transition-state theory on r²SCAN+rVV10 (no better than guessing on published processes) gives the initial uptake of MoCl5 after the inhibitor CF3COOH (100 Pa; a layer with a one-molecule gap in each cell wherever it stays) on clean W(110) vs. a-Si₃N₄, σ(NH₂) = 4.3 nm⁻², σ(NH) = 4.3 nm⁻² (precursor partial pressure 10 Pa) (remark: this method missed its lab check on sticking probabilities; first steps on ideal surfaces, not a film's selectivity; one patch of a glass that a learned potential made; the slab has a lower form; this approach missed its lab check on selectivity; uptake on Si3N4 is rough; uptake on W(110) is rough) a log10 of the uptake rate on W(110) over that on Si3N4 (250 °C) of 6.7 and a log10 of the uptake rate on W(110) over that on Si3N4 (400 °C) of 6.3.